DFT results

1. half-Heusler ScPtSb (110), ScPtSb-terminated, with ScPtSb beneath, from the bulk band edges: DFT-HSE06 electron affinity 3.12 eV
2. In$_4$GeS$_4$ (100) [No. 205], In-terminated, with In and 2 S beneath, from the bulk band edges: DFT-r2SCAN electron affinity 4.25 eV
3. TiMnIrGe (110) [No. 216], TiMnIrGe-terminated, with TiMnIrGe beneath, from the bulk band edges: DFT-r2SCAN electron affinity 3.75 eV
4. Ca$_{10}$Al$_6$Ge$_9$ (11$\bar{2}$0) [No. 166], Ca-terminated, with Ge beneath, from the bulk band edges: DFT-HSE06 electron affinity 3.26 eV
5. Sr2NiUO6 [P21/c], (001) surface, ending in 2 O over NiU, from the bulk band edges: DFT-HSE06 electron affinity 1.73 eV
6. Ge7Si25 [P1], (110) surface, ending in Ge4Si4 over Ge2Si6, from the bulk band edges: DFT-HSE06 electron affinity 4.00 eV
7. CoInTiS$_3$ (001) [No. 11], S-terminated, with TiS beneath, from the bulk band edges: DFT-HSE06 electron affinity 4.59 eV
8. Pb$_2$CdO$_2$Cl$_2$ (20$\bar{3}$) [No. 12], Pb-terminated, with O, Cl and O beneath, from the bulk band edges: r²SCAN+rVV10 electron affinity 3.06 eV